Computed values

According to rSCAN, CoN (#225) (remark: doubtful: it includes the strain energy of another functional's geometry) has an energy difference ΔE with respect to the zincblende phase of 219.2 meV atom⁻¹.